We ran MACE-MPA-0 (machine-learned potential) on SrCaTiO4 in Cmcm and found that its average volume per atom is 13 Å^3/atom.